Calculated properties

Sr<sub>6</sub>Y<sub>2</sub>Ga<sub>4</sub>O<sub>15</sub> in C2, holes; HSE06 + spin-orbit coupling (remark: The holes are so heavy that they may hop rather than move in bands, which the calculation assumes); maximum PF/τ at 600 K: 8.5 ×10¹⁰ W/(m K² s); maximum PF/τ at 900 K: 9.0 ×10¹⁰ W/(m K² s)
Sr<sub>2</sub>SnS<sub>3</sub>F<sub>2</sub> in Pnma, n-type carriers; r2SCAN + spin-orbit coupling; maximum PF/τ at 300 K: 3.5 ×10¹⁰ W/(m K² s); maximum PF/τ at 600 K: 8.6 ×10¹⁰ W/(m K² s); maximum PF/τ at 900 K: 13 ×10¹⁰ W/(m K² s)
ordered PbZr<sub>0.4</sub>Ti<sub>0.6</sub>O<sub>3</sub> in Pmm2, holes; r2SCAN + spin-orbit coupling; peak relaxation-time-normalized power factor at 600 K with S at least 100 μV K⁻¹ in absolute value: 14 ×10¹⁰ W/(m K² s)
Zn<sub>2</sub>InGaO<sub>5</sub> in P6<sub>3</sub>/mmc, holes; r2SCAN + spin-orbit coupling; maximum PF/τ at 300 K: 17 ×10¹⁰ W/(m K² s); maximum PF/τ at 600 K: 35 ×10¹⁰ W/(m K² s); maximum PF/τ at 900 K: 45 ×10¹⁰ W/(m K² s)